Formula & Space group & Method & Remark & Result & experimental value \\
\hline
SrPt$_2$Bi$_2$ & P2$_1$/m & r2SCAN+rVV10 & - & density ρ 11.81 g/cm^3; cohesive energy per atom 4.47 eV per atom; electronic density of states at the Fermi level N(E$_F$) 0.40 per eV per atom & - \\
GaAs(100)/perovskite CaSnO$_3$(010) interface, fit 3 & - & r2SCAN+rVV10 & - & interfacial work of separation 1.60 J m-2; minimum atom–atom distance between film and substrate 1.94 angstrom; interfacial dipole shift 0.162 eV & - \\
PdTe$_2$(0001)/bcc W(110) interface & - & r2SCAN+rVV10 & - & interfacial work of separation 2.44 J m-2; minimum atom–atom distance between film and substrate 2.67 angstrom; junction contact potential -0.100 eV & - \\
MoTeS/ZrNCl bilayer & - & r2SCAN+rVV10 with HSE06 band edges & this method failed a lab check: barrier for holes & VBO (bottom layer − the top layer) -1.16 eV & - \\
orthorhombic RuSb2(101) on top of cubic Rb2PtCl6(100) & - & r2SCAN+rVV10 with HSE06 band edges & - & VBO (film − the substrate) 2.64 eV; CBO (film − the substrate) 0.150 eV & - \\
I4/mmm Pt2Si(101) on Ibam Ba2ZnBi2(110) & - & r2SCAN+rVV10 & this method failed a lab check: work of separation & interfacial work of separation 1.17 J m-2 & - \\
Fe(100)/1L WSSe (Se side down) junction & - & r2SCAN+rVV10 & - & work of adhesion W$_{adh}$ for rigid separation 0.949 J m-2; equilibrium interlayer distance d$_{eq}$ 2.51 angstrom; contact work function 3.84 eV; vacuum level with the sheet relative to that without it 0.815 eV & - \\
I4/mmm WSi2(001) on R3m MoS2(0001), fit 2 & - & r2SCAN+rVV10 with HSE06 band edges & this method failed a lab check: a barrier's change between two metals on one substrate & barrier height Φ$_{Bn}$ 0.592 eV; barrier height Φ$_{Bp}$ 0.818 eV & - \\
Zr$_2$Se(100)/Mo(100) interface & - & r2SCAN+rVV10 & - & interfacial work of separation 2.97 J m-2; minimum atom–atom distance between film and substrate 2.43 angstrom; junction contact potential -0.0208 eV & - \\
Ag(100)/CuInTe$_2$(001) interface, fit 3 & - & r2SCAN+rVV10 & this method failed a lab check: work of separation & interfacial work of separation 1.22 J m-2 & - \\
monoclinic HfZrO$_4$(10$\bar{2}$) [ferroelectric hafnia (210)]/Mg$_3$P$_2$O$_8$(011) stack & - & r2SCAN+rVV10 with HSE06 band edges & - & VBO (film − the substrate) 1.59 eV; CBO (film − the substrate) 0.0645 eV & - \\
Cs$_2$ZrCl$_6$(100)/Cu$_2$ZnSnS$_4$(001) interface & - & r2SCAN+rVV10 & - & interfacial work of separation 0.367 J m-2; minimum atom–atom distance between film and substrate 2.35 angstrom; interfacial dipole shift -0.941 eV & - \\
TiN(110)/1L Bi$_2$Se$_3$ junction & - & r2SCAN+rVV10 with HSE06 band edges & the sheet didn't stay whole; this method failed a lab check: a barrier's change between two contacts, against spectra & barrier height Φ$_{Bp}$ 1.43 eV & - \\
I4/mmm SrO2(001) on P-3m1 La2O2S(0001) & - & r2SCAN+rVV10 with HSE06 band edges & - & VBO (film − the substrate) -0.529 eV; CBO (film − the substrate) 0.0927 eV & - \\
Y$_2$C(0001)/InN(0001)A interface & - & r2SCAN+rVV10 & this method failed a lab check: work of separation & interfacial work of separation 3.59 J m-2 & - \\
Pd(100)/monoclinic Al$_2$O$_3$(100) interface, fit 2 & - & r2SCAN+rVV10 & this method failed a lab check: work of separation & interfacial work of separation 0.886 J m-2 & - \\
ZnWO$_4$(111)/TaON(11$\bar{1}$) stack & - & r2SCAN+rVV10 with HSE06 band edges & - & VBO (film − the substrate) -1.10 eV; CBO (film − the substrate) 0.169 eV & - \\
Au(001)–HfO$_2$(210) (polar orthorhombic hafnia type) interface & - & r2SCAN+rVV10 with HSE06 band edges & - & barrier height Φ$_{Bn}$ 3.29 eV & Au on HfO2: Schottky barrier for electrons 3.7 eV (film, internal photoemission) \\
P63/mmc Ti3Al(10-10) on Pna21 BeSiN2(100) & - & r2SCAN+rVV10 with HSE06 band edges & this method failed a lab check: a barrier's change between two metals on one substrate & barrier height Φ$_{Bn}$ 2.44 eV; barrier height Φ$_{Bp}$ 4.06 eV & - \\
Au(111)–rock salt-type SrO(001) interface & - & r2SCAN+rVV10 with HSE06 band edges & - & barrier height Φ$_{Bn}$ 3.16 eV & - \\
β-(Al$_{0.125}$Ga$_{0.875}$)$_2$O$_3$/β-AlIn$_{0.5}$Ga$_{0.5}$O$_3$ heterostructure, pseudomorphic on β-Ga$_2$O$_3$($\bar{2}$01) & - & a dielectric-dependent hybrid+SOC & this method failed a lab check: barrier for holes & VBO (first layer − the second layer) -0.251 eV & - \\
MoP(10$\bar{1}$0)/CaSc$_2$O$_4$(100) interface, fit 4 & - & r2SCAN+rVV10 & - & minimum atom–atom distance between film and substrate 1.71 angstrom; interfacial dipole shift 3.13 eV & - \\
ScSi(010)/LaPt$_2$(110) interface & - & r2SCAN+rVV10 & - & interfacial work of separation 3.03 J m-2; minimum atom–atom distance between film and substrate 2.35 angstrom; junction contact potential -0.773 eV & - \\
I4/mmm In(101) on Pm-3m YPd3(100), fit 2 & - & r2SCAN+rVV10 & - & interfacial work of separation 2.97 J m-2; minimum atom–atom distance between film and substrate 2.65 angstrom; junction contact potential -0.886 eV & - \\